Simulation summary

## (0001)-oriented wurtzite Al0.67Sc0.33N between short-circuited titanium-terminated TiN(111) electrodes, 8 cation planes thick, ordered alloy with zigzag chains of the rarer cation, rock-salt TiN strained to fit the film, single domain, with Mg in place of all the outermost cations at its top interface, polarized toward the top interface, planes counted from the interface that the polarization points away from
r²SCAN+rVV10 results
remark: not checked against measurements; the electrode is strained by up to 5.6%; an interface reacted
mean cation Bader charge q_Bader in cation plane 1: 2.16 e
mean cation Bader charge q_Bader in cation plane 2: 2.24 e
mean cation Bader charge q_Bader in cation plane 3: 2.24 e
mean cation Bader charge q_Bader in cation plane 4: 2.24 e
mean cation Bader charge q_Bader in cation plane 5: 2.24 e
mean cation Bader charge q_Bader in cation plane 6: 2.24 e

## polar tetragonal (P4mm) PbTiO3(001) slab between the (001) faces of two short-circuited copper electrodes, 17 cation layers with TiO2 termination, fcc Cu coherently strained to the film in-plane, ideal abrupt interfaces, single domain, plane 1 at the tail-end interface of P
r²SCAN+rVV10 results
remark: not checked against measurements; the electrode is strained by up to 8.7%
mean cation Bader charge q_Bader in cation plane 1: 2.23 e
mean cation Bader charge q_Bader in cation plane 2: 1.44 e
mean cation Bader charge q_Bader in cation plane 3: 2.31 e
mean cation Bader charge q_Bader in cation plane 4: 1.43 e
mean cation Bader charge q_Bader in cation plane 5: 2.31 e
mean cation Bader charge q_Bader in cation plane 6: 1.43 e

## shorted capacitor of polar (Pca21) Hf0.5Zr0.5O2 (001) on Ti-ended TiN(111) and under RuAl(110), 8 cation planes thick, ordered alloy, rock-salt TiN and CsCl-type RuAl strained to fit the film, abrupt single-domain model, polarization counted from cubic fluorite, polarized away from the top interface, planes counted from the interface that the polarization points away from
r²SCAN+rVV10 results
remark: not checked against measurements; the film became distorted at an interface
mean cation Bader charge q_Bader in cation plane 1: 2.47 e
mean cation Bader charge q_Bader in cation plane 2: 2.67 e
mean cation Bader charge q_Bader in cation plane 3: 2.67 e
mean cation Bader charge q_Bader in cation plane 4: 2.67 e
mean cation Bader charge q_Bader in cation plane 5: 2.67 e
mean cation Bader charge q_Bader in cation plane 6: 2.64 e

## a shorted capacitor of polar (Pca21) Hf0.5Zr0.5O2 (111) between Ir(111) electrodes, 6 cation planes thick, ordered alloy, fcc Ir strained to fit the film, abrupt single-domain model, polarization counted from cubic fluorite, with 1/2 N added for each outermost cation at its top interface, polarized toward the top interface, planes counted from the interface that the polarization points away from
r²SCAN+rVV10 results
remark: not checked against measurements
mean cation Bader charge q_Bader in cation plane 1: 2.61 e
mean cation Bader charge q_Bader in cation plane 2: 2.67 e
mean cation Bader charge q_Bader in cation plane 3: 2.67 e
mean cation Bader charge q_Bader in cation plane 4: 2.67 e
mean cation Bader charge q_Bader in cation plane 5: 2.67 e
mean cation Bader charge q_Bader in cation plane 6: 2.60 e

## Pt(111)/w-Al0.67Sc0.33N(0001)/Pt(111) capacitor in short circuit, 8 cation planes thick, ordered alloy with zigzag chains of the rarer cation, fcc Pt strained to fit the film, single domain, with 1/3 O added for each outermost cation at its top interface, polarized away from the top interface, planes counted from the interface that the polarization points away from
r²SCAN+rVV10 results
remark: not checked against measurements; an interface reacted
mean cation Bader charge q_Bader in cation plane 1: 2.24 e
mean cation Bader charge q_Bader in cation plane 2: 2.23 e
mean cation Bader charge q_Bader in cation plane 3: 2.22 e
mean cation Bader charge q_Bader in cation plane 4: 2.23 e
mean cation Bader charge q_Bader in cation plane 5: 2.23 e
mean cation Bader charge q_Bader in cation plane 6: 2.23 e

## a shorted capacitor of polar (Pca21) Hf0.5Zr0.5O2 (001) between Ti-ended TiN(111) electrodes, 8 cation planes thick, ordered alloy, rock-salt TiN strained to fit the film, abrupt single-domain model, polarization counted from cubic fluorite, with Nb in place of all the outermost cations and 1/2 O added for each outermost cation at its top interface, polarized away from the top interface, planes counted from the interface that the polarization points away from
r²SCAN+rVV10 results
remark: not checked against measurements; the film became distorted at an interface
mean cation Bader charge q_Bader in cation plane 1: 2.05 e
mean cation Bader charge q_Bader in cation plane 2: 2.66 e
mean cation Bader charge q_Bader in cation plane 3: 2.67 e
mean cation Bader charge q_Bader in cation plane 4: 2.67 e
mean cation Bader charge q_Bader in cation plane 5: 2.67 e
mean cation Bader charge q_Bader in cation plane 6: 2.64 e

## a shorted capacitor of polar (Pca21) ZrO2 (111) between Ru(0001) electrodes, 6 cation planes thick, hcp Ru strained to fit the film, abrupt single-domain model, polarization counted from cubic fluorite, polarized from bottom to top, with one O vacancy just above cation plane 4 from the bottom (by its place in the cubic fluorite), on a site that is threefold in the bulk, one per 46 Å², neutral cell, planes counted from the interface that the polarization points away from
r²SCAN+rVV10 results
remark: not checked against measurements
mean cation Bader charge q_Bader in cation plane 1: 2.57 e
mean cation Bader charge q_Bader in cation plane 2: 2.68 e
mean cation Bader charge q_Bader in cation plane 3: 2.68 e
mean cation Bader charge q_Bader in cation plane 4: 2.57 e
mean cation Bader charge q_Bader in cation plane 5: 2.65 e
mean cation Bader charge q_Bader in cation plane 6: 2.47 e